First-principles data

Within r2SCAN+rVV10, a free-standing (100) film of 6 cation layers cut from polar orthorhombic (Pca21) HfO2 (polar axis c, with 2 HF taken up on each face per 25 Å² cell) (remark: not checked against measurements; sensitive to the arrangement of H; the k-mesh can miss a band edge) is found to have a χ (bulk CBM, two-surface average) of 2.60 eV.